aqueous conversion of [Ce(C6H4O2)(OH)(H2O)4] (pentagonal bipyramidal, doublet, ligand bound by 2 phenolic O) to [Ce(C6H4O2)(OH)(H2O)3] (trigonal prismatic, doublet, ligand bound by 2 phenolic O), balanced by liquid water; ligand, in any protonation state: catecholate
functional: ωB97M-V/SMD//B3LYP-D4 with 12 explicit outer waters and a learned potential's vibrations
remark: not checked against measurements; unsure by about 10 kJ/mol
standard Gibbs free energy change at 25 °C: 12.0 kJ/mol

amorphous InGaZnO4 (a-InGaZnO4), O atom (bonded to 1 Ga and 2 Zn; 3.12 Å from the defect) at an O vacancy (charge 0; the missing O was bonded to 1 Ga and 2 Zn; nearest metals Zn at 1.6 Å, Ga at 1.7 Å, Zn at 1.8 Å, Zn at 2.7 Å and Zn at 3.3 Å)
functional: HSE06 on r2SCAN geometries
remark: such values missed their lab check; a learned potential made the glass
oxygen-17 quadrupolar coupling C_Q: 4.83 MHz